* Al2O3(0001) (α phase, clean surface), surface Al atom (bonded to 3 O, and to O of the adsorbate; 0.5 Å above the adsorbate-free surface's top heavy atom) beside intact adsorbed CO2, areal coverage of 0.73 per square nanometer: PBEsol ΔSCF on r2SCAN+rVV10 geometries core-level Al 2p3/2 binding-energy shift (relative to the substrate's own line) 1.00 eV